Computed values

formula, case, functional, remark, shift in adsorption energy vs. the clean surface (positive if weaker) [eV]
Ni(CH2CHCH2)Cp adsorbed on Si-terminated NiSi2(111) precovered with 5.2 I per nm², 1.15 nm² cell, optB88-vdW//rev-vdW-DF2, the same calculation in rev-vdW-DF2 missed its lab check on clean surfaces; it binds differently on the clean surface, 0.65
SiH3SiHSiH3 adsorbed on Si-terminated CoSi2(111) precovered with 16.1 Si per nm², 1.12 nm² cell, RPBE//rev-vdW-DF2, the same calculation in rev-vdW-DF2 missed its lab check on clean surfaces; a bond is so stretched that an adsorbate may be little more than its pieces; an adsorbed state may be short-lived, 0.41